Computed values

According to MACE-MPA-0+D3(BJ) (machine-learned potential), a nanosheet of TiHf3S8 (-1% biaxial strain in its plane) has an energy difference ΔE with respect to the unstrained lattice of 2.552 meV per atom and an average in-plane stress (tensile positive) of -1.147 N/m.
At the PET-OMat-S (machine-learned potential) level, Ge3Si3N8 (R3) (+2% biaxial strain in the (10-10) plane, other dimensions held) shows an energy difference ΔE with respect to the unstrained lattice of 13.61 meV per atom and an average of the two in-plane principal stresses (tension taken as positive) of 9.773 GPa.
According to PET-OMat-S (machine-learned potential), GaInO3 (R-3) (+1% uniaxial strain along [1-100], other dimensions held) has an energy difference ΔE with respect to the unstrained lattice of 1.052 meV per atom and a longitudinal stress in uniaxial tension (+) or compression (−) of 2.875 GPa.
According to CHGNet 0.3.0 (machine-learned potential), Sc2O3 (R-3c) (-1% uniaxial strain along [0001]) has an energy difference ΔE with respect to the unstrained lattice of 0.600 meV per atom and a longitudinal stress in uniaxial tension (+) or compression (−) of -1.646 GPa.
According to rVV10, TiS2 (P63/mmc) (-1.5% uniaxial strain along [0001]) has an energy difference ΔE with respect to the unstrained lattice of 0.762 meV per atom and a longitudinal stress in uniaxial tension (+) or compression (−) of -0.728 GPa.
According to Stillinger-Weber (force field), Hg2SSe (P-4m2) (+1% uniaxial strain along [001]) has an energy difference ΔE with respect to the unstrained lattice of 0.363 meV per atom and a longitudinal stress in uniaxial tension (+) or compression (−) of 0.441 GPa.
At the MACE-MPA-0 (machine-learned potential) level, SnGeSi2O8 (C2) (+1.2% biaxial strain in the (001) plane) shows an energy difference ΔE with respect to the unstrained lattice of 0.711 meV per atom and an average of the two in-plane principal stresses (tension taken as positive) of 0.580 GPa.
At the DFT (PBE) level, Ga2InAs3 (Imm2) (+1% biaxial strain in the (010) plane, other dimensions held) shows an energy difference ΔE with respect to the unstrained lattice of 2.003 meV per atom and an average of the two in-plane principal stresses (tension taken as positive) of 1.316 GPa.
According to DFT (PBE), Ni2PCl (P-4m2) (+3% biaxial strain in the (001) plane) has an energy difference ΔE with respect to the unstrained lattice of 7.489 meV per atom and an average of the two in-plane principal stresses (tension taken as positive) of 2.582 GPa.
At the DFT (PBE) level, Y6ScInN8 (C2/m) (+3.6% shear strain between [001] and [010]) shows an energy difference ΔE with respect to the unstrained lattice of 6.324 meV per atom and a τ of 3.979 GPa.
According to MEAM (force field), Co2FeMn (P2/m) (+1% uniaxial strain along [100]) has an energy difference ΔE with respect to the unstrained lattice of 1.035 meV per atom and a longitudinal stress in uniaxial tension (+) or compression (−) of 2.872 GPa.
According to PET-OMAD-S+D3(BJ) (machine-learned potential), TiCu4S4 (I-42m) (-3% biaxial strain in the (001) plane) has an energy difference ΔE with respect to the unstrained lattice of 10.99 meV per atom and an average of the two in-plane principal stresses (tension taken as positive) of -3.756 GPa.
According to DFT (PBE), ZnCdO2 (Cm) (+1% uniaxial strain along [010]) has an energy difference ΔE with respect to the unstrained lattice of 0.327 meV per atom and a longitudinal stress in uniaxial tension (+) or compression (−) of 0.779 GPa.
At the PET-MAD-S 1.6+D3(BJ) (machine-learned potential) level, BiSbSTe2 (R3m) (-2% biaxial strain in the (0001) plane) shows an energy difference ΔE with respect to the unstrained lattice of 5.801 meV per atom and an average of the two in-plane principal stresses (tension taken as positive) of -1.564 GPa.
At the PET-OMat-S (machine-learned potential) level, ZrNbCN (P4/mmm) (+1% biaxial strain in the (001) plane) shows an energy difference ΔE with respect to the unstrained lattice of 4.235 meV per atom and an average of the two in-plane principal stresses (tension taken as positive) of 5.599 GPa.
According to DFT (PBE), NiCoFeMn (P2/m) (-2.25% biaxial strain in the (001) plane, other dimensions held) (remark: doubtful) has an energy difference ΔE with respect to the unstrained lattice of 10.24 meV per atom.